Within r²SCAN with semicore states, an O atom (bonded to 1 In and 3 Zn at 1.98 to 2.27 Å) in amorphous In-Zn oxide (In:Zn = 1:3) (defect-free, quenched sample 4) (remark: such values missed their lab check; a learned potential made the glass) is found to have an electric quadrupole coupling constant C_Q of the O-17 nucleus of 2.02 MHz.
A surface Hf atom (bonded to 6 O, and to Cl of the adsorbate; 1.8 Å below the adsorbate-free surface's top heavy atom) beside the adsorbed product of the step O-HfCl3* + H2O → O-HfCl2(OH)* + HCl (earlier: HfCl4 binds at O-H and loses Cl as HCl) on hydroxylated monoclinic HfO2(-111), with 2.3 terminal OH and 2.3 bridging OH per nm² (coverage 0.76 per nm²) was studied in r²SCAN on r²SCAN+rVV10 geometries (remark: the product may have lower forms), where its initial-state Bader charge of Hf (no core hole) equals 2.65 e and its Q_Bader of Hf (final state, incl. core-hole charge) equals 2.77 e.